{"compound": "amorphous Al₂O₃ with 7.2 OH/nm²", "system": "reaction O-H* + MoO2Cl2 → O-MoO2Cl* + HCl at a full inhibitor layer of methanethiol (bound by MeSH + OH* → CH3S* + H2O; 4.5 per nm²), 1.11 nm² cell", "method": "r2SCAN+rVV10", "remark": "not checked against measurements; one patch of a glass that a learned potential made; the slab has a lower form", "transition-state energy referenced to the reactants at infinite separation [eV]": 0.27, "activation energy from the adsorbed state [eV]": 1.40, "E(adsorbed products) − E(separated reactants) [eV]": -0.47, "overall energy change of reaction from isolated reactants to isolated products [eV]": -0.15}
{"compound": "β-Si3N4(0001) with 6.0 NH2 and 6.0 NH per nm²", "system": "etch step (*N)2(*NH)SiH + HF(g) + H2O(g) → (*N)2(*NH)SiF + H2(g) + H2O(g) (HF replacing H, with H2O as the proton's relay), 1.50 nm² cell", "method": "HSE06-D3(BJ)//r2SCAN+rVV10 with a ωB97M-V cluster correction", "remark": "not checked against measurements", "simultaneous adsorption energy of both reactant molecules (below zero when bound) [eV]": -1.21, "relative energy of the separated products (separated reactants = 0) [eV]": -1.52, "energy of reaction from infinitely separated reactants to surface-bound products prior to desorption [eV]": -2.01, "energy required to desorb both gaseous products [eV]": 0.49}
{"compound": "cyclo[C(C(C)(CH₂))CCHC(CH₂)CHCH]_ad → cyclo[C(C(C)(CH₂))CCC(CH₂)CHCH]_ad + H_ad on the (101̄5) surface of Ru", "method": "RPBE//rev-vdW-DF2", "activation barrier relative to the adsorbed reactant [eV]": 0.51}
{"compound": "amorphous InGaZnO4 of low density (4.75 g/cm³)", "system": "O atom (bonded to 1 Ga and 2 Zn at 1.79 to 1.92 Å), defect-free, quenched sample 4", "method": "r2SCAN with semicore states", "remark": "such values missed their lab check; a learned potential made the glass", "oxygen-17 quadrupolar coupling C_Q [MHz]": -4.75}